crystal & space group & system & theory & result \\
\hline
NaMg3NbAs4 & P-43m & temperature: 600, bands: hse06, carriers: holes, doping: 19 & perturbation theory (r²SCAN) & high-frequency dielectric constant ε$_{∞}$ used in the AMSET calculation 5.6 \\
Ti$_{3}$Mo & Immm & - & DFT-r2SCAN & mean atomic volume 16.6 Å3/atom \\
hexagonal W$_{2}$N$_{3}$ & - & - & r²SCAN+rVV10 & mean atomic volume 11.1 Å3/atom \\
Tl2Ta4O11 & C2/c & (31-3) surface & DFT-r2SCAN & surface formation energy 0.96 J/m2 \\
MgCd2ZnSb4 & Pc & temperature: 600, bands: hse06, carriers: holes, doping: 19 & strained cells' stresses (r²SCAN) & longitudinal (P-wave) modulus fed into AMSET 77 GPa \\
Ba2LaAs2Cl & P-3m1 & - & DFT-r2SCAN & ν of the most intense IR absorption 119 cm^-1; band strength A of the most intense infrared absorption 1137 km/mol per formula unit; ΣI_IR/V (all modes) 9.43 km/mol per Å³; IR intensity ratio I$_{max}$/ΣI 59 %; highest Γ-point phonon frequency without LO–TO splitting 175 cm^-1 \\
Pb$_{4}$Lu$_{2}$O$_{7}$ & P$\bar{4}$2m & - & DFT-r2SCAN & calculated Kane energy E$_{P}$ of the lowest direct interband transition 0.22 eV \\
inverse perovskite LiSrH$_{3}$ & Pm$\bar{3}$m & - & r²SCAN+rVV10 & calculated hydrostatic band-gap deformation potential (∂E$_{g}$/∂ ln V) -0.58 eV; band gap pressure coefficient 12.7 meV per GPa; calculated volume deformation potential of the minimum direct band gap 0.17 eV \\
RbPbF$_{3}$ & R3c & (01$\bar{1}$2) surface plane & DFT-r2SCAN & surface formation energy 0.14 J/m2 \\
CoRhSe$_{3}$ & R$\bar{3}$ & (0001) surface plane, NM calculation & r²SCAN+rVV10 & IP 5.48 eV \\
Ta$_{5}$Se$_{8}$ & P6$_{3}$/mmc & - & r²SCAN+rVV10 & ρ 9.49 g/cc; energy above the lowest-energy combination of other phases -14 meV per atom; cohesive energy 5.78 eV/atom; DOS at E$_{F}$ 0.32 per eV per atom \\
SmInS$_{3}$ & Pnma & - & HSE06+D3 & energy above the lowest-energy combination of other phases 36 meV per atom \\
ZnBe3Se4 & P-4m2 & carriers: holes & PBEsol, with HSE06's band energies & hole mobility μ$_{h}$ along the most favorable axis, calculated with full matrix elements 160 cm²/Vs; in-plane hole mobility (ab plane of a tetragonal, trigonal or hexagonal crystal) 160 cm²/Vs; μ$_{p}$ ∥ c (uniaxial crystal) 140 cm²/Vs; p-type weighted mobility μ$_{p}$(m$_{d}$*/m$_{0}$)^(3/2) 59 cm²/Vs; hole transport lifetime τ$_{tr}$ 55 fs; abs(S) at n$_{h}$ = 10¹⁸ cm⁻³ (same model) 380 uV/K \\
HfTi2TaN4 & P-6m2 & - & DFT-r2SCAN & mean atomic volume 10.4 Å3/atom \\
PdPt$_{2}$Al$_{6}$ & P$\bar{3}$m1 & wavelength: 532, thickness: 10 & DFT-PBEsol & lowest plasma energy ħω_p over all polarisations 7.11 eV; middle principal plasma frequency normalised by the highest 1; energy width ΔE of the transparent range above the lowest plasmon resonance 0.00 eV; reflectance at 532 nm 80 %; −Re(ε)/Im(ε) at a wavelength of 532 nm 2.77; lightness L* 92 \\
Ra$_{3}$Pd$_{2}$S & Cmmm & - & DFT-r2SCAN & mean atomic volume 35.0 Å3/atom \\